AgMg2Cl5 (Cmcm) by r²SCAN+D3(BJ) (remark: doubtful) -> reciprocal of the direction-averaged inverse hole effective mass 6.397 m_e
Ti2Ir (Fd-3m) by SevenNet-l3i5 (machine-learned potential) -> volume per atom 16.5 Å³ per atom
Ni2Fe2Co3Mn (P-4m2) by DFT-HSE06 (remark: not the ground state) -> magnetic moment 2.02 μB/atom
ordered CdS0.25Se0.75 (Pmm2) by PBEsol+D3(BJ) -> conduction-band effective mass 0.06 m_e